DFT results

Formula; Space group; System; Theory; Calculated least direct gap [eV]
BiAuBa2; #225; nonmagnetic calculation; r2SCAN+rVV10; 1.05
AcHCl2; #194; -; hybrid DFT (HSE06); 5.94